DFT results

compound  symmetry  method  result
InMo6S8  R-3  r²SCAN  C15 10.7 GPa
cubic KEuIrH6  F-43m, no. 216  r²SCAN  C11 69.3 GPa; C12 23.4 GPa; C44 20.2 GPa
monoclinic Y2GaAl2  C2/m, no. 12  r²SCAN  C11 153 GPa; C12 45.3 GPa; C13 27.0 GPa; C22 125 GPa; C23 61.0 GPa; C33 130 GPa
triclinic Ag2Al13  P-1, no. 2  r²SCAN  C44 37.8 GPa; C55 33.0 GPa; C66 35.0 GPa; C14 3.6 GPa; C15 -0.3 GPa; C16 0.2 GPa
monoclinic NbVCu  P2_1/m, no. 11  r²SCAN  C44 71.3 GPa; C55 57.1 GPa; C66 59.6 GPa; C15 -4.9 GPa; C25 14.5 GPa; C35 -16.8 GPa
rhombohedral FeAuF6  R-3, no. 148  r2SCAN+U  C15 -9.4 GPa
Sr2GaGeP  P21/m  r2SCAN+rVV10  C46 -1.9 GPa
Y2Sc3Se6  C2/m  r²SCAN  C11 125 GPa; C12 33.9 GPa; C13 46.8 GPa; C22 127 GPa; C23 46.8 GPa; C33 113 GPa
monoclinic C8H4N8  P2_1, no. 4  r2SCAN+rVV10  C44 10.5 GPa; C55 7.9 GPa; C66 11.0 GPa; C15 5.2 GPa; C25 -3.9 GPa; C35 1.3 GPa
monoclinic Sr2CaIn2As4  C2/m, no. 12  r2SCAN+rVV10  C46 -1.6 GPa
orthorhombic Zr2IrZn  Amm2, no. 38  r²SCAN  C44 30.7 GPa; C55 82.4 GPa; C66 94.1 GPa
monoclinic Cu2HgSnTe2Se2  C2, no. 5  r2SCAN+rVV10  C46 -0.3 GPa
Cs2AgTaS4  Fddd  r2SCAN+rVV10  C11 62.8 GPa; C12 13.0 GPa; C13 7.8 GPa; C22 25.4 GPa; C23 12.3 GPa; C33 26.5 GPa
tetragonal YNiCuSi2  I-4m2, no. 119  r²SCAN  C11 240 GPa; C12 59.9 GPa; C13 103 GPa; C33 223 GPa; C44 90.6 GPa; C66 67.8 GPa
trigonal Zr6CN  P-31c, no. 163  r²SCAN  C11 206 GPa; C12 104 GPa; C13 83.2 GPa; C33 240 GPa; C44 62.5 GPa; C15 -12.9 GPa
α-bismuth monoiodide  -  r2SCAN+rVV10  C11 20.2 GPa; C12 15.5 GPa; C13 7.1 GPa; C22 47.7 GPa; C23 4.3 GPa; C33 29.0 GPa
triclinic GeSi15  P1, no. 1  r²SCAN  C44 80.8 GPa; C55 80.8 GPa; C66 52.6 GPa; C14 0.0 GPa; C15 0.0 GPa; C16 0.0 GPa
tetragonal Sc5RhAg4  P4/mmm, no. 123  r²SCAN  C11 123 GPa; C12 89.9 GPa; C13 82.7 GPa; C33 126 GPa; C44 45.5 GPa; C66 42.0 GPa
LaNi2Au  Pmma  r²SCAN  C11 167 GPa; C12 86.4 GPa; C13 64.8 GPa; C22 195 GPa; C23 73.1 GPa; C33 133 GPa
orthorhombic La3ZnIn  Cmcm, no. 63  r²SCAN  C11 69.3 GPa; C12 32.6 GPa; C13 20.6 GPa; C22 43.8 GPa; C23 31.8 GPa; C33 71.1 GPa
monoclinic Mg2AgZnGa  P2_1/m, no. 11  r²SCAN  C11 79.8 GPa; C12 45.2 GPa; C13 53.2 GPa; C22 114 GPa; C23 41.0 GPa; C33 116 GPa
triclinic Ca(VO)2(PO4)2·4H2O  P1, no. 1  r2SCAN+U  C11 200 GPa; C12 33.8 GPa; C13 49.0 GPa; C22 209 GPa; C23 40.8 GPa; C33 110 GPa
rhombohedral ZnCr(BO3)2  R-3, no. 148  r2SCAN+U  C11 367 GPa; C12 158 GPa; C13 103 GPa; C33 229 GPa; C44 58.0 GPa; C14 10.0 GPa
TlClO3  R3m  r²SCAN  C11 45.0 GPa; C12 19.9 GPa; C13 18.0 GPa; C33 23.4 GPa; C44 12.1 GPa; C14 -1.0 GPa